Computed values

Pt5Ni3Ge7Si (space group Pm), aluminum on the germanium site (site 7 of 7), on 1 of 21 sublattice sites | r2SCAN+rVV10 | DOS within ~0.4 eV of EF 0.281 states/eV per atom
RhIn2 (space group P4/mmm), Co substituting for Rh, 1 in 8 | DFT (PBEsol) | DOS within ~0.4 eV of EF 0.510 states/eV per atom